Simulation summary

Crystal  Symmetry  Case  Theory  Remark  ²⁹Si isotropic hf coupling (Axx + Ayy + Azz)/3 [MHz]  ²⁹Si anisotropic hyperfine parameter b (with A∥ = a + 2b) [MHz]
diamond cubic Si  Fd-3m  In on Si's site next to interstitial Ni, charge 0, spin 1/2, about Cs symmetry, nucleus: Si with 1 Ni at 2.27 Å and 4 Si at 2.34 to 2.45 Å, 2.27 Å from the atom with the most spin  r2SCAN on HSE06 geometries  the isotropic part lacks core polarization  -13.9  -8.86
zinc-blende SiGe  F-43m  Sn on Ge's site next to a vacancy of Si, an ordered alloy, charge -1, spin 1/2, about Cs symmetry, nucleus: Si with 3 Ge at 2.39 to 2.45 Å and 1 Sn at 2.73 Å, 4.25 Å from the atom with the most spin  r2SCAN on HSE06 geometries  sensitive to the k-mesh; rough, as it's sensitive to the k-mesh; the isotropic part lacks core polarization  39.5  3.32
HfSiO4  I41/amd  Bi on Hf's site, charge 0, spin 1/2, about D2d symmetry, nucleus: Si with 4 O at 1.62 to 1.63 Å, 3.67 Å from the atom with the most spin, mean of 4 alike  DD-PBE0 on HSE06 geometries  the isotropic part lacks core polarization  -6.33  -1.43
α-quartz SiO2  P3221  Cd on Si's site, charge -1, spin 1/2, about C1 symmetry, nucleus: Si with 4 O at 1.60 to 1.66 Å, 1.66 Å from the atom with the most spin  PBEsol on HSE06 geometries  the isotropic part lacks core polarization  29.1  -0.76